Simulation summary

HCl adsorbed on Si(100)-(2×1) with one NH2 and one H per dimer, all NH2 on the same side of the row, coverage 0.85 per nm², reacted: split into Cl (unbound) and H (on N), 1 Cl-H bond opened by r2SCAN+rVV10 (remark: not checked against measurements; other products may be lower) → reactive chemisorption energy, gas-phase reference (negative = exothermic) -0.91 eV
AlEt3 adsorbed on dried amorphous SiO2, with strained, exposed Si and 1.4 free OH per nm², coverage 0.69 per nm², reacted: split into AlC4H10 (on O) and C2H5 (on Si), 1 Al-C bond opened by rev-vdW-DF2//r2SCAN+rVV10 (remark: the same calculation in r2SCAN+rVV10 missed its lab check; one small patch, and a learned potential made the glass; counts from the monomer, though the vapour can be largely dimers; the surface is metastable, as it has a lower form; other products may be lower) → reactive chemisorption energy, gas-phase reference (negative = exothermic) -3.66 eV
HF adsorbed on bare β-Si3N4(0001), coverage 0.67 per nm², reacted: split into F (on Si) and H (on N), 1 F-H bond opened by ωB97M-V//r2SCAN+rVV10 (remark: not checked against measurements; the surface is metastable, as it has a lower form) → reactive chemisorption energy, gas-phase reference (negative = exothermic) -4.21 eV